Calculated properties

At the DFT-LDA level, a neutral Sn vacancy in PbCdSn2Se4 (space group Pmmm) (32-atom cell, from the pure elements) (remark: doubtful: it includes the strain energy of another functional's geometry) shows a defect formation energy of 1.23 eV. According to r2SCAN+rVV10, a neutral missing iodine atom in AgC4NH3I (space group P-1, triclinic) (60-atom simulation cell, with respect to the elemental phases) (remark: doubtful: it includes the strain energy of another functional's geometry) has a defect formation energy of 3.13 eV. According to DFT (r2SCAN), a neutral missing phosphorus atom (site 3 of 4) in ordered InP0.875As0.125 (space group Pmmm, orthorhombic) (32-atom simulation cell, with respect to the elemental phases) has a defect formation energy of 0.01 eV. At the PET-OMat-S (machine-learned potential) level, neutral antisite antimony on the gallium sublattice (site 6 of 6) in ordered Ga1.5Al0.5NSb (space group P1, triclinic) (32-atom simulation cell, with respect to the elemental phases) shows a defect formation energy of 1.59 eV. According to PET-MAD-S 1.6 (machine-learned potential), a neutral missing platinum atom (next to 4 Ag and 8 Pt) in ZrPt6Ag (space group P4/mmm, tetragonal) (32-atom simulation cell, with respect to the elemental phases) has a defect formation energy of 1.36 eV. At the BEEF-vdW level, a neutral missing rhodium atom in SrCa3Rh (space group P-1, triclinic) (30-atom simulation cell, with respect to the elemental phases) (remark: doubtful: it includes the strain energy of another functional's geometry) shows a defect formation energy of 1.45 eV. At the hybrid DFT (HSE06) level, a neutral Li interstitial in Li4Ba3Bi4 (space group C2/m) (33-atom cell, from the pure elements) (remark: doubtful: it includes the strain energy of another functional's geometry) shows a defect formation energy of 0.02 eV. At the hybrid DFT (HSE06) level, a neutral missing oxygen atom (site 3 of 3) in BaCrSeO6 (space group C2, monoclinic) (27-atom simulation cell, with respect to the elemental phases) (remark: doubtful: it includes the strain energy of another functional's geometry) shows a defect formation energy of 2.25 eV.